DFT results

crystal	case	theory	remark	nuclear quadrupole coupling constant CQ of ⁴⁷Ti [MHz]
rutile TiO₂	substitutional copper impurity at the titanium site, charge 0, spin 3/2, about C1 symmetry, nucleus: Ti with 6 O at 1.88 to 2.10 Å, 3.49 Å from the atom with the most spin	DD-PBE0 on HSE06 geometries	not checked against measurements; a lower, rearranged state exists	-16.8